Computed values

Task: estimate the LAK on r2SCAN+rVV10 geometries result for HfS2 (P-3m1) with Re on 4.17% of the Hf sites (6.2×10²⁰ cm⁻³) (bulk layered crystal, periodic array of neutral dopants, at the undoped r2SCAN+rVV10 lattice, no spin-orbit coupling) (remark: not checked against measurements).
Answer: average energy of the majority-spin Re d-derived valence-band level, referenced to the valence band maximum -0.22 eV, bottom of the majority-spin Re d level in the valence band (above the valence band edge) -0.36 eV, top of the majority-spin Re d level in the valence band above the valence band edge -0.10 eV, occupation of the Re d state in the valence band, majority-spin channel 100 % and share on Re of the majority-spin Re d level in the valence band 38 %